Computed values

| Formula | Symmetry | Case | Method | Remark | Isotropic ¹³C hyperfine coupling a [MHz] | Axial ¹³C hyperfine coupling b (A∥ = a + 2b) [MHz] | Net spin on the atom (in its Voronoi cell) [electrons] | Net s spin on the atom (in its PAW sphere) [electrons] | Net p spin on the atom (in its PAW sphere) [electrons] |
|---|---|---|---|---|---|---|---|---|---|
| 4H-SiC | No. 186 | P substitutional on C neighboring the C vacancy, 4H polytype, charge 0, spin 1/2, on the hexagonal site of C and the quasi-cubic site of C, about Cs symmetry, nucleus: C with 4 Si at 1.88 to 1.92 Å, 1.92 Å from the atom with the most spin, mean of 2 alike | DFT-HSE06 | this charge is never the stable one | 34.1 | 7.26 | 0.073 | 0.006 | 0.038 |